| Compound | System | Functional | Remark | Fermi level, counted upwards from the conduction band minimum, at which the ion takes two electrons and parts into a neutral O vacancy and a distant ion (charge +1) [eV] |
|---|---|---|---|---|
| F on O's site in amorphous InGaZnO4 (cooled at 3 K/ps) | at an O site originally bonded to Ga at 1.90 Å, Zn at 1.92 Å, Zn at 2.01 Å, In at 2.30 Å | DFT-HSE06 | a learned potential made the glass; not checked against measurements; one site in one model; includes a lasting rearrangement of the glass | 0.57 |